Computed values

Formula, Symmetry, Theory, Result
Sc3RhGa2AlSn2, Amm2, r2SCAN, mean Bader charge (Sc) 1.50 e; mean Bader charge (Rh) -2.15 e; mean Bader charge (Ga) -0.19 e; mean Bader charge (Al) 1.37 e; mean Bader charge (Sn) -1.67 e
Mg5Ag4Ge, P4/mmm, r2SCAN, mean Bader charge (Mg) 1.56 e; mean Bader charge (Ag) -1.54 e; mean Bader charge (Ge) -1.63 e
FeCu6Zn12, R-3, r2SCAN, mean Bader charge (Fe) 0.19 e; mean Bader charge (Cu) -0.24 e; mean Bader charge (Zn) 0.11 e
Rb3Pb2CeS6, C2/m, r²SCAN+rVV10, mean Bader charge (Rb) 0.80 e; mean Bader charge (Pb) 1.11 e; mean Bader charge (Ce) 1.96 e; mean Bader charge (S) -1.10 e